Ta₃W (#63)
functional: DFT-r2SCAN
remark: metallic, and in good metals electrons carry most of the heat
electronic thermal conductivity by Wiedemann Franz at 300 K: 56 W/(m K)
bulk over shear modulus: 3.09
longitudinal sound speed: 4.33 km/s
transverse sound speed: 2.06 km/s
mean sound speed: 2.32 km/s
Debye temperature: 266 K
minimum lattice thermal conductivity: 0.70 W/(m K)

ScFeB₂ (#62)
functional: DFT-r2SCAN
electrons per atom (filled shells, Sc 3d): 1.9
band centre from the Fermi level (filled shells, Sc 3d): -2.35 eV
electrons per atom (filled shells, Fe 3d): 6.8
band centre from the Fermi level (filled shells, Fe 3d): -2.10 eV
electrons per atom (filled shells, B 2p): 2.7
band centre from the Fermi level (filled shells, B 2p): -4.07 eV